Ti6IrBi (Pm-3) by r2SCAN meta-GGA -> lattice constant a 5.134 Å
TiIrCo4 (F-43m) by r2SCAN meta-GGA (remark: doubtful) -> elastic constant C44 100.8 GPa, largest spin moment on one atom 1.888 μB, Poisson's ratio (Hill average) 0.315